At the r2SCAN, for the best-conducting or the mean polarisation level, CaNbN₂ (space group R3̄m, #166) shows a photon energy at which the interband ε_2 reaches 1 for the best-conducting or the mean polarization of 0.52 eV. At the r2SCAN+rVV10, for the best-conducting or the mean polarisation level, Ta₂N₃ (space group P4̄m2, #115) shows a photon energy at which the interband ε_2 reaches 1 for the best-conducting or the mean polarization of 1.51 eV and a first plasmon energy E_p (best-conducting or mean polarisation) of 1.32 eV. According to r2SCAN, for the best-conducting or the mean polarisation, KNaCaCuO₂ (space group I4̄m2, #119) has a photon energy at which the interband ε_2 reaches 1 for the best-conducting or the mean polarization of 1.02 eV and a first plasmon energy E_p (best-conducting or mean polarisation) of 0.88 eV. According to r2SCAN, for the best-conducting or the mean polarisation, Ca3YO4 (space group Cmmm) has a photon energy at which the interband ε_2 reaches 1 for the best-conducting or the mean polarization of 5.63 eV and a first plasmon energy E_p (best-conducting or mean polarisation) of 2.29 eV. At the r2SCAN, for the best-conducting or the mean polarisation level, Ca₄YN₃ (space group R3̄m, #166) shows a photon energy at which the interband ε_2 reaches 1 for the best-conducting or the mean polarization of 1.98 eV and a first plasmon energy E_p (best-conducting or mean polarisation) of 1.29 eV. At the r2SCAN+rVV10, for the best-conducting or the mean polarisation level, La2MgNS2 (space group P-3m1) shows a photon energy at which the interband ε_2 reaches 1 for the best-conducting or the mean polarization of 0.89 eV.